r2SCAN meta-GGA predicts that CsAlBP2O8(OH) (P2_1/c) has a mean force-constant self-term for Cs of 41 N/m, a mean force-constant self-term for Al of 310 N/m, a mean force-constant self-term for H of 294 N/m, a mean force-constant self-term for B of 511 N/m, a mean force-constant self-term for P of 1069 N/m and a mean force-constant self-term for O of 415 N/m.
r²SCAN+U gives Sr2YMn3O8 (P4/mmm) an O c-axis RMS displacement at 298 K of 0.101 Å and an rms vibrational amplitude of oxygen in a direction perpendicular to c at 298 K of 0.083 Å.
r²SCAN+rVV10 gives praseodymium bromide (PrBr3) (P6_3/m) (600 K) a 3rd-order/2nd-order force ratio in percent for thermal displacements with classical statistics of 25, a percent of heat-carrying phonon scattering due to four-phonon processes of 11 and a percentage of κ_lat carried by phonon coherences of 23.
r2SCAN meta-GGA predicts that Ca2NCl (R-3m) has a strongest IR peak position of 318 cm-1, an I_IR of the strongest band of 2006 km/mol, a total infrared intensity of 2761 km/mol and a highest longitudinal-optic (LO) polar mode frequency of 519 cm-1.
r²SCAN+SOC predicts that SiS (Cmc2_1) (remark: The undoped crystal's own electrons and holes change the coefficient by 10 μV/K or more up to 10¹⁹ per cm³ at 600 K and up to 10¹⁹ at 900 K, and the second set's often at heavier doping and lower temperature too. Those values, of which some even have their sign reversed, hang on the gap, and on giving electrons and holes the same relaxation time. r2SCAN usually makes a gap too narrow. HSE06 gives these bands a gap of 0.83 eV) has a Seebeck tensor component S_cc at room temperature without doping of -103 uV/K, a Seebeck tensor component S_cc at 600 K without doping of -81 uV/K and a Seebeck tensor component S_cc at 900 K without doping of -76 uV/K.
r2SCAN meta-GGA gives ZnAlPSe (R3m) a constant-volume specific heat capacity at 298 K of 0.436 J/(g K).
r2SCAN meta-GGA gives YbHCl (P4/nmm) an Yb c-axis RMS displacement at 298 K of 0.109 Å, an rms vibrational amplitude of ytterbium in a direction perpendicular to c at 298 K of 0.084 Å, a H c-axis RMS displacement at 298 K of 0.149 Å, an rms vibrational amplitude of hydrogen in a direction perpendicular to c at 298 K of 0.145 Å, a Cl c-axis RMS displacement at 298 K of 0.109 Å and an rms vibrational amplitude of chlorine in a direction perpendicular to c at 298 K of 0.097 Å.
r2SCAN meta-GGA predicts that barium iridium oxide (Ba2IrO4) (I4_1/acd) (300 K) has a median heat-carrier MFP of 19 nm, a median v_g of heat-carrying phonons of 2.2 km/s and a median phonon scattering time for heat-carrying modes of 7.5 ps.